At the r2SCAN + SOC level, holes in TlErSe2 (space group R-3m) shows a Seebeck coefficient at 900 K (doping 1e+18 per cm³) of 489 μV/K, a Seebeck coefficient at 900 K (doping 1e+19 per cm³) of 295 μV/K and a Seebeck coefficient at 900 K (doping 1e+20 per cm³) of 127 μV/K.
According to r2SCAN + SOC, hole carriers in AlGeTe3 (space group No. 162) (remark: The undoped crystal's own electrons and holes change the coefficient by 10 μV/K or more up to 10¹⁸ per cm³ at 900 K, and the second set's often at heavier doping and lower temperature too. Those values hang on the gap, and on giving electrons and holes the same relaxation time. r2SCAN usually makes a gap too narrow. HSE06 gives these bands a gap of 1.39 eV) has a Seebeck coefficient at 900 K (doping 1e+18 per cm³) of 668 μV/K, a Seebeck coefficient at 900 K (doping 1e+19 per cm³) of 513 μV/K, a Seebeck coefficient at 900 K (doping 1e+20 per cm³) of 324 μV/K and a Seebeck coefficient at 900 K (doping 1e+21 per cm³) of 163 μV/K.
At the HSE06 + SOC level, hole carriers in Zn2HgS3 (space group No. 43) shows a Seebeck coefficient at 900 K (doping 1e+18 per cm³) of 721 μV/K, a Seebeck coefficient at 900 K (doping 1e+19 per cm³) of 522 μV/K, a Seebeck coefficient at 900 K (doping 1e+20 per cm³) of 326 μV/K and a Seebeck coefficient at 900 K (doping 1e+21 per cm³) of 145 μV/K.
At the r2SCAN + SOC level, electrons in BaAg2TiF8 (space group P2/m) (remark: The electrons are so heavy that they may hop rather than move in bands, which the calculation assumes) shows a Seebeck coefficient at 900 K (doping 1e+18 per cm³) of -834 μV/K, a Seebeck coefficient at 900 K (doping 1e+19 per cm³) of -636 μV/K, a Seebeck coefficient at 900 K (doping 1e+20 per cm³) of -438 μV/K and a Seebeck coefficient at 900 K (doping 1e+21 per cm³) of -240 μV/K.
At the HSE06 + SOC level, conduction electrons in Zr3GeO8 (space group No. 121) shows a Seebeck coefficient at 900 K (doping 1e+18 per cm³) of -812 μV/K, a Seebeck coefficient at 900 K (doping 1e+19 per cm³) of -614 μV/K, a Seebeck coefficient at 900 K (doping 1e+20 per cm³) of -416 μV/K and a Seebeck coefficient at 900 K (doping 1e+21 per cm³) of -224 μV/K.
According to HSE06 + SOC, holes in Sr2IrTaO6 (space group C2/m) has a Seebeck coefficient at 900 K (doping 1e+18 per cm³) of 832 μV/K, a Seebeck coefficient at 900 K (doping 1e+19 per cm³) of 634 μV/K, a Seebeck coefficient at 900 K (doping 1e+20 per cm³) of 435 μV/K and a Seebeck coefficient at 900 K (doping 1e+21 per cm³) of 237 μV/K.
According to r2SCAN + SOC, conduction electrons in ordered ZnSn0.5Si0.5P2 (space group No. 82) has a Seebeck coefficient at 900 K (doping 1e+18 per cm³) of -632 μV/K, a Seebeck coefficient at 900 K (doping 1e+19 per cm³) of -437 μV/K, a Seebeck coefficient at 900 K (doping 1e+20 per cm³) of -264 μV/K and a Seebeck coefficient at 900 K (doping 1e+21 per cm³) of -137 μV/K.
According to HSE06 + SOC, conduction electrons in Ir3ScB4 (space group No. 176) has a Seebeck coefficient at 900 K (doping 1e+18 per cm³) of 30 μV/K, a Seebeck coefficient at 900 K (doping 1e+19 per cm³) of 30 μV/K, a Seebeck coefficient at 900 K (doping 1e+20 per cm³) of 27 μV/K and a Seebeck coefficient at 900 K (doping 1e+21 per cm³) of -21 μV/K.
According to r2SCAN + SOC, electrons in TmAuSn (space group F-43m) (remark: The undoped crystal's own electrons and holes change the coefficient by 10 μV/K or more up to 10²⁰ per cm³ at 300 K, up to 10²⁰ at 600 K and up to 10²⁰ at 900 K, and the second set's often at heavier doping and lower temperature too. Those values hang on the overlap, and on giving electrons and holes the same relaxation time. r2SCAN can close a real gap. In the DFT code and without spin-orbit coupling, HSE06 gives these bands a gap of 0.19 eV) has a Seebeck coefficient at 900 K (doping 1e+18 per cm³) of -40 μV/K, a Seebeck coefficient at 900 K (doping 1e+19 per cm³) of -45 μV/K, a Seebeck coefficient at 900 K (doping 1e+20 per cm³) of -83 μV/K and a Seebeck coefficient at 900 K (doping 1e+21 per cm³) of -94 μV/K.
At the HSE06 + SOC level, electrons in C4H14CdCl4N2 (space group P21/c) shows a Seebeck coefficient at 900 K (doping 1e+18 per cm³) of -617 μV/K, a Seebeck coefficient at 900 K (doping 1e+19 per cm³) of -419 μV/K, a Seebeck coefficient at 900 K (doping 1e+20 per cm³) of -225 μV/K and a Seebeck coefficient at 900 K (doping 1e+21 per cm³) of -56 μV/K.
According to HSE06 + SOC, conduction electrons in NaAl(CO3)(OH)2 (space group No. 74) has a Seebeck coefficient at 900 K (doping 1e+18 per cm³) of -577 μV/K, a Seebeck coefficient at 900 K (doping 1e+19 per cm³) of -381 μV/K, a Seebeck coefficient at 900 K (doping 1e+20 per cm³) of -198 μV/K and a Seebeck coefficient at 900 K (doping 1e+21 per cm³) of -77 μV/K.
At the r2SCAN + SOC level, hole carriers in Ca2B2O5 (space group No. 14) shows a Seebeck coefficient at 900 K (doping 1e+18 per cm³) of 772 μV/K, a Seebeck coefficient at 900 K (doping 1e+19 per cm³) of 574 μV/K, a Seebeck coefficient at 900 K (doping 1e+20 per cm³) of 374 μV/K and a Seebeck coefficient at 900 K (doping 1e+21 per cm³) of 171 μV/K.